First-principles data

When Y<sub>2</sub>O<sub>3</sub> in C2/m is calculated with r²SCAN, the ω<sub>max</sub>(Γ) of the simulation cell is 603.0 cm⁻¹.
We ran r²SCAN on NiPbO<sub>3</sub> in R-3 and found that its ω<sub>max</sub>(Γ) of the simulation cell is 690.9 cm⁻¹.